{"compound": "near-interface H_i at the GaN(0001)/pseudomorphic Al0.5Ga0.5N interface", "system": "2.7 Å into the GaN from interface 1, the Ga face, (0001), of GaN against Al0.5Ga0.5N, bonded to 1 N at charge +1, bonded to 3 Ga at charge -1", "method": "HSE06", "remark": "one site in one model", "net spin moment (charge state 0) [μB]": 1, "intrinsic atomic orbital (IAO) charge of the H atom (charge state 0) [e]": 0.05, "largest Hirshfeld spin of one atom, on H (charge state 0) [μB]": 0.36}
{"compound": "V/N co-substituted polar orthorhombic ZrO2, V at 3.12% of the cation sublattice and N at 1.56% of the anion sublattice", "system": "stress-free, one quasi-random Zr31VO63N cell, uniform polarization reversal with the polar and spacer layers swapping roles", "method": "r²SCAN+rVV10", "volume per cation site (at the transition state) [Å³]": 33.96, "theoretical band gap (at the transition state) [eV]": 2.83}
{"compound": "boron monoarsenide (BAs)", "space_group": "F-43m", "system": "in tension along [211], other stresses relaxed", "method": "r²SCAN", "volume change (at 1% tensile strain) [%]": 0.8, "volume change (at 2.5% tensile strain) [%]": 1.9, "volume change (at 5% tensile strain) [%]": 3.9, "volume change (at 7.5% tensile strain) [%]": 6.0, "volume change (at 10% tensile strain) [%]": 8.1, "volume change (at 12.5% tensile strain) [%]": 10.2}
{"compound": "amorphous 1:3:2 indium-gallium-zinc oxide", "system": "Ga atom (bonded to 5 O at 1.81 to 2.35 Å), defect-free, quenched sample 6", "method": "HSE06 on r²SCAN geometries", "remark": "such values missed their lab check; a learned potential made the glass; the sign means little, as η is near 1", "quadrupole coupling C_Q of ⁷¹Ga [MHz]": -20.1}
{"compound": "C", "space_group": "Fd-3m", "system": "B on C's site next to Mg on C's site, charge +1, spin 1, about C3v symmetry, nucleus: C with 4 C at 1.50 to 1.56 Å, 1.5 Å from the atom with the most spin, mean of 6 alike", "method": "HSE06", "principal ¹³C hyperfine value (smallest in size) [MHz]": -2.90, "principal ¹³C hyperfine value (middle in size) [MHz]": -6.84, "principal ¹³C hyperfine value (largest in size) [MHz]": -7.77, "core-polarization part of the isotropic ¹³C hyperfine coupling [MHz]": -0.50}
{"compound": "a 5-atom Mg cluster on hydroxylated α-Al2O3(0001), with 15.3 bridging OH per nm²", "system": "lowest form found, unreacted with the surface", "method": "GGA-PBEsol", "remark": "the same calculation in r2SCAN+rVV10 missed its lab check", "binding energy per atom against isolated adatoms (positive if bound) [eV]": 0.44, "energy per atom relative to the bulk metal [eV]": 0.86, "binding energy per atom against free atoms (positive if bound) [eV]": 0.85, "energy to split into adsorbed clusters of 3 and 2 atoms [eV]": 1.18}
{"compound": "h-BN", "space_group": "P63/mmc", "system": "Be on B's site, net spin 1 μB at charge 0 and 0 μB at charge -1", "method": "HISS", "remark": "such barriers missed their lab check, and real ones can be far lower", "Marcus capture barrier (hole capture at charge -1) [eV]": 0.12}
{"compound": "near-interface hydrogen interstitial in a-SiO2/ML-MoS2", "system": "0.4 Å into the monolayer MoS2 from interface 1, bonded to 1 O at charge +1, bonded to 1 S at charge -1, Fermi level at the VBM of monolayer MoS2, against H2 molecules", "method": "HISS", "remark": "one site in one model; not checked against measurements", "formation energy (charge 0) [eV]": 1.42, "formation energy (charge -1) [eV]": 3.38}
{"compound": "amorphous 2:3:1 indium-gallium-zinc oxide", "system": "O atom (bonded to 2 Ga and 1 Zn; to 2 Ga without the defect; 2.48 Å from the defect) at an O vacancy with one H 4.2 Å away (charge -1; as H on metal; the missing O was bonded to 2 In and 2 Ga; the metals nearest to the vacant site are In at 1.6 Å, Zn at 1.8 Å, Ga at 1.9 Å, Ga at 3.1 Å and Ga at 3.6 Å)", "method": "LAK on r²SCAN geometries", "remark": "such values missed their lab check; a learned potential made the glass; it may ionize in a larger cell; metals trap two of the electrons, and in HSE06 such forms are almost never as stable as charge +1", "quadrupole coupling C_Q of ¹⁷O [MHz]": 4.69}
{"compound": "hydroxylated monoclinic HfO2(-111), with 2.3 terminal OH and 2.3 bridging OH per nm²", "system": "C atom (in C2H6GaO; bonded to 2 H, C and Ga) of the adsorbed product of the step O-GaEt2* + H2O → O-GaEt(OH)* + C2H6 (earlier: GaEt3 binds at O-H and loses Et as C2H6), coverage 0.76 per nm²", "method": "r²SCAN ΔSCF on r²SCAN+rVV10 geometries", "remark": "not checked against measurements; the product may have lower forms", "core-level C 1s binding-energy shift (relative to C bonded to 2 H, C and Ga in gaseous GaEt3) [eV]": 0.12, "initial-state part of the C 1s shift (relative to C bonded to 2 H, C and Ga in gaseous GaEt3) [eV]": 0.92, "final-state (screening) part of the C 1s shift (relative to C bonded to 2 H, C and Ga in gaseous GaEt3) [eV]": -0.80}
{"compound": "(100) surface of Si0.5Ge0.5 in the 2×1 reconstruction with one H at each end of every dimer", "system": "etch step (*Ge)(*Si)GeF2 + HF(g) + H2O(g) → (*Ge)GeF3 + *SiH + H2O(g) (HF breaking the Ge-Si back bond, with H2O as the proton's relay; once the site has reacted with 1 HF), at the Ge that starts bonded to F at 1.75, F at 1.77, Si at 2.39 and Ge at 2.43 Å, whose 2.39 Å bond breaks, 1.22 nm² cell", "method": "r²SCAN+rVV10", "remark": "one random arrangement of the alloy", "length of the new Ge-F bond in the product [Å]": 1.75, "length of the new Si-H bond in the product [Å]": 1.49}
{"compound": "bare β-Mo2N-type tetragonal W2N(001)", "system": "ordered monolayer of the phosphonic acid C8H19O3P (R-PO(OH)2 → RPO3H* + ½ H2, R = octyl), 3.64 molecules per nm², 2 per cell", "method": "BEEF-vdW on rev-vdW-DF2 geometries", "remark": "this kind of calculation missed its lab check; such changes were mostly too negative", "change in work function on coating [eV]": -1.91}
{"compound": "Cu(111)/Si-terminated 3C-SiC(111) coincidence interface containing C", "system": "one solute atom per 0.72 nm², matched at 13:9 surface cells, rotated by 13.9°, SiC strained by -1.4% and -1.4%", "method": "r²SCAN", "remark": "not checked against measurements; an idealized interface, with no sites tried inside the SiC", "segregation energy from an interstitial site in bulk Cu (negative if bound) (most stable site) [eV]": -0.48}
{"compound": "4-atom W nanocluster on the CH3-capped Si(111) surface, one CH3 per top Si atom", "system": "lowest form found, unreacted with the surface", "method": "GGA-PBEsol", "remark": "the same calculation in r2SCAN+rVV10 missed its lab check; the intact adatom is only metastable; rests on an intact structure that is metastable against reacting with the surface", "binding energy per atom against isolated adatoms (positive if bound) [eV]": 4.28}
{"compound": "solid Sm(C2H12B2N)3(thf) (C2H12B2N has SMILES [BH3-][N+]([BH3-])(C)C)", "system": "molecular crystal, space group Pca21, 8 formula units per primitive cell", "method": "r²SCAN-D4//rev-vdW-DF2", "remark": "the same calculation in rev-vdW-DF2 missed its lab check on differences between like compounds", "static sublimation energy (no vibrations) [kJ/mol]": 116.0, "sublimation enthalpy at 298 K (estimated as the static energy minus 2RT) [kJ/mol]": 111.0, "D4 dispersion part of the static sublimation energy [kJ/mol]": 79.0}
{"compound": "scission of the Si-N bond of Si(NHSiH3)(NH2)2-NHSiH3 (a Si3N4 model cluster) by H2F3⁻ in aqueous solution", "system": "3 further explicit waters, etchant at 1 mol/L, associative path", "method": "PBE0-D3(BJ)/SMD//B3LYP-D4", "remark": "this method missed its lab check; the change with temperature is unreliable; probably overstates the barrier, as another protonated group would leave first; ωB97M-V's Si-N barriers are far below those from measured etch rates", "log10 of the Eyring rate per bond in s⁻¹ (80 °C, 1 mol/L of etchant)": 5.9}
{"compound": "glassy Ga2O3", "system": "O atom (bonded to 3 Ga at 1.81 to 2.05 Å) (the lower in coupling of 2 such), defect-free, quenched sample 8", "method": "HSE06 on r²SCAN geometries", "remark": "such values missed their lab check; a learned potential made the glass", "quadrupole coupling C_Q of ¹⁷O [MHz]": 5.09}
{"compound": "OH-terminated α-cristobalite SiO2(101) with 4.9 OH nm⁻² as single silanols", "system": "reaction O-AlH2(NEtMe2)* + NH3 → O-AlH(NH2)(NEtMe2)* + H2 (co-reactant's ligand exchange; following O-H* + AlH3(NEtMe2) → O-AlH2(NEtMe2)* + H2; the grafted Al is bonded to one O of the surface), 1.63 nm² cell", "method": "HSE06-D3(BJ)//r²SCAN+rVV10", "remark": "r2SCAN+rVV10 missed its lab check on barriers; a lower path may exist", "activation barrier (from the adsorbed state) [eV]": 0.67, "transition-state energy (relative to the separated reactants) [eV]": -0.02, "reverse barrier (from the adsorbed products) [eV]": 0.84}
{"compound": "SiO2 (nitrided) on SiC (4H polytype, polar planes)", "system": "Si atom (bonded to 1 H at 1.46 Å, 2 O at 1.62 to 1.65 Å and 1 N at 1.72 Å; bonded to the added H; 1.8 Å into the amorphous SiO2 from the interface at the Si face (0001) of 4H-SiC) at an O vacancy with added 2 H (charge 0; 1.3 Å into the amorphous SiO2 from the interface at the Si face (0001) of 4H-SiC) in a stack", "method": "HSE06 ΔSCF", "remark": "atoms' shifts narrowly missed their lab check; one small model of the interface; the frozen core made Si's shifts 12% too large in test molecules; includes this model's interface dipole", "core-level Si 2p binding-energy shift (relative to the mean line inside the 4H-SiC without the defect) [eV]": 1.26}
{"compound": "luzonite Ga3AlAs4", "space_group": "P-43m", "system": "substitutional Mg impurity at the Al site (Mg_{Al}), an ordered alloy, with the pure elements as reservoirs", "method": "r²SCAN with HSE06 band edges", "remark": "not checked against measurements", "formation energy with Fermi level in mid gap [eV]": 0.29, "most stable charge with Fermi level in mid gap [e]": -1}
{"compound": "gas-phase reaction [IrCl(cod)]2 → 2 IrCl(cod)", "system": "cod: 1,5-cyclooctadiene", "method": "r²SCAN-D4//PBE0-D3(BJ)", "remark": "not checked against measurements", "dissociation enthalpy at 298 K [kJ/mol]": 253.3}
{"compound": "m-zirconium oxide", "system": "Al–Si defect pair (Al_{Zr}–Si_{Zr}), charge 0, spin 1/2, about C1 symmetry", "method": "PBEsol on HSE06 geometries", "remark": "a lower, rearranged state exists", "net spin on all the Al atoms [electrons]": 0.00, "net spin on all the O atoms [electrons]": 1.01, "net spin on all the Si atoms [electrons]": 0.00, "net spin on all the Zr atoms [electrons]": -0.01}
{"compound": "water-induced In–P bond scission in aqueous In(OH)2(H2O)-PH2 (a molecular model of InP)", "system": "6 further explicit waters, in pure water, hydrolysis", "method": "ωB97M-V/SMD//B3LYP-D4", "remark": "this method missed its lab check; includes the metal's uptake of water; the metal may hold too few waters", "Gibbs energy of the reactant complex relative to the separated reactants (25 °C) [kJ/mol]": -19.1, "Gibbs energy of the first transition state relative to the separated reactants (H transfer, 25 °C) [kJ/mol]": 77.3, "Gibbs energy of the intermediate relative to the separated reactants (with the bond whole and no new group other than water on the metal, 25 °C) [kJ/mol]": 15.8, "Gibbs energy of the product complex relative to the separated reactants (25 °C) [kJ/mol]": 9.1}
{"compound": "GaN(10-10) whose top Ga and N atoms carry one NH2 and one H respectively, after F has displaced 4.1 NH2 per nm²", "system": "0.99 nm² cell", "method": "r²SCAN+rVV10", "remark": "from a provisional projection", "mean F-Ga ICOHP (added F bonded to 1 Ga) [eV]": -6.81, "mean F-Ga bond order ICOBI (added F bonded to 1 Ga)": 0.62}
{"compound": "a-InZnO (In:Zn = 1:2)", "system": "Zn atom (bonded to 4 O; 3.46 Å from the defect) at interstitial H (charge +1; as a hydroxyl; nearest metals Zn at 2.5 Å, In at 2.6 Å, Zn at 2.6 Å, Zn at 2.6 Å and In at 3.0 Å)", "method": "r²SCAN", "remark": "not checked against measurements; a learned potential made the glass; includes a lasting rearrangement of the glass; without the cell's charged background, about 0.2 eV higher per unit of positive charge; with the core hole its sign may differ", "initial-state Zn 1s binding-energy shift (relative to its element's mean in the defect-free film) [eV]": 0.15, "initial-state Zn 1s binding-energy shift (relative to the same atom without the defect) [eV]": -0.18}
{"compound": "AlN(10-10) (clean surface)", "system": "surface Al atom (bonded to 3 N, and to N of the adsorbate; 0.1 Å above the adsorbate-free surface's top heavy atom; one of 3 alike) beside reacted Hf(NEtMe)4 (split into C9H24HfN3 (on Al and N) and C3H8N (on Al)), coverage 0.59 per nm²", "method": "HSE06 ΔSCF on r²SCAN+rVV10 geometries", "remark": "its lab check passed, but had no case like this; other products may be lower", "core-level Al 2p3/2 binding-energy shift (relative to the substrate's own line) [eV]": 0.45}
{"compound": "SiMe3Cl adsorbed on zinc-blende ZnS(110), with one H2S for each top Zn, a third of them split into SH and H", "system": "coverage 0.82 per nm², intact", "method": "HSE06-D3//r²SCAN+rVV10", "remark": "not checked against measurements", "adsorption energy (negative if bound) [eV]": -0.53}
{"compound": "an N vacancy with added 2 H near the interface of Si3N4 on the polar faces of GaN", "system": "6.0 Å into the GaN from interface 2, the N face, (000-1), of GaN against Si3N4", "method": "r²SCAN", "remark": "one site in one model; its depth differs with its charge; this method missed its lab check", "Ga-H bond length (charge state +3) [Å]": 1.842, "harmonic Ga-H stretch wavenumber (charge state +3) [cm-1]": 980, "harmonic Ga-D stretch wavenumber (charge state +3) [cm-1]": 698, "anharmonic Ga-D stretch wavenumber (charge state +3) [cm-1]": 686}
{"compound": "amorphous 2:1:2 indium-gallium-zinc oxide", "system": "O atom (bonded to 1 In, 1 Ga and 2 Zn; 3.53 Å from the defect) at interstitial H (charge +1; as a hydroxyl; nearest metals Zn at 2.4 Å, Zn at 2.4 Å, In at 2.5 Å, In at 2.6 Å and Ga at 2.7 Å)", "method": "LAK on r²SCAN geometries", "remark": "such values missed their lab check; a learned potential made the glass", "quadrupole coupling C_Q of ¹⁷O [MHz]": -1.19}
{"compound": "Al3Ir", "space_group": "P6_3/mmc", "system": "unsupported (10-10) film with a thickness of 0.83 nm, made, 7 atomic layers, both faces Al-terminated", "method": "PBEsol on rescaled r²SCAN geometries", "density of states at the Fermi level [states/(eV atom)]": 0.269}
{"compound": "gas-phase dissociative ionization e⁻ + PhNMe2 → C7H8N⁺ (SMILES C[N]c1ccccc1) + CH3 + 2 e⁻", "system": "parent molecule: N,N-dimethylaniline", "method": "CCSD(T)//ωB97X-D3(BJ)", "thermochemical threshold energy at 0 K [eV]": 10.60}
{"compound": "ligand-release step Mo((CH3)3CN)2(N(CH3)2)2_ads → Mo((CH3)3CN)(N(CH3)2)2_ads + (CH3)3CN_ads on Al-precovered Mo(321) (5.4 Al per nm²)", "system": "1.67 nm² cell", "method": "optB88-vdW//rev-vdW-DF2", "remark": "the same calculation in rev-vdW-DF2 missed its lab check on clean surfaces' barriers; the clean surface's value is doubtful", "energy of the transition state less that on the clean surface, both relative to the gas [eV]": 1.54}